B2 MnNi, Rh_Ni center, 1 of 16 replaced by PBEsol → density of states within about 0.4 eV of the Fermi level 0.798 states/eV per atom, spin polarisation near the Fermi level -33.56 %, net spin moment of the cell 69.41 μB, largest spin moment on one atom 3.466 μB